orthorhombic SnHfO4 [Cmmm, #65], +0.8% biaxial strain parallel to (010) / PBEsol / lowest zone-center optical phonon frequency (negative if imaginary) 115.8 1/cm / mean high-frequency relative permittivity 4.573
skutterudite iridium triantimonide, -2.4% strain applied along the [111] axis / r2SCAN / E(ε) − E(0) 7.041 meV/atom / σ (uniaxial, tension positive) -3.674 GPa